According to r2SCAN molecular dynamics, the recoil ejection of H from the surface of initially bare Si(100), with buckled dimers (p(2×2)), then modified (added HBr: 6.8 per nm²) (kick along the outward normal to the H atom, which has 1 H-Si bond to the surface and lies 1.61 Å below the highest atom, 1.18 nm² cell at 0 K, one trajectory after a recoil of 4.032 eV) has a change in potential energy ΔU at t = 1.96 fs of 0.28 eV, a change in potential energy ΔU at t = 4.07 fs of 1.15 eV, a change in potential energy ΔU at t = 6.18 fs of 2.31 eV, a change in potential energy ΔU at t = 9.93 fs of 3.33 eV, a change in potential energy ΔU at t = 16.17 fs of 3.64 eV and a change in potential energy ΔU at t = 24.35 fs of 3.68 eV.
At the r2SCAN+rVV10 level, the band of the symmetric C-H stretch of CH3 bonded to C (2 modes per cell) at the reacting site after the step ZnEt* → Zn* + Et* (earlier: ZnEt2 dissociates at its bond to Et) on clean Ru(0001) surface (supercell cross-section 1.0 nm²) (remark: the product may have lower forms) shows an average bond length for the stretching mode of 1.096 Å and a longitudinal interatomic force constant (Cartesian IFC) of the bond of 29.0 eV/Å².